HSEsol run on Heusler MnCo2Si [Fm-3m] finished: total spin magnetic moment of the cell = 40.43 Bohr magnetons, largest on-site spin moment = 3.439 Bohr magnetons; vs experiment: ordered moment = 3.6 μB (L21, for Mn)
DD-RSH-CAM run on AgNa2Cl3 [#12], Zn substituting for Ag (ZnAg), site fraction 1/5 finished: total spin magnetic moment of the cell = 1 Bohr magnetons, largest on-site spin moment = 0.420 Bohr magnetons